First-principles data

interstitial H in a-InGaZnO₄ at a reduced density of 5.24 g/cm³, charge state q = +1, hydroxyl with r(O–Zn) = 1.95, 2.07 Å, r(O–In) = 2.35 Å and r(H···O) = 2.64 Å to the next O | r²SCAN (remark: a learned potential made the glass; this method's wavenumbers just missed their lab check) | harmonic ν(O-H) 3715 1/cm | length of the O–H bond 0.969 Å | net Bader charge of H 0.59 e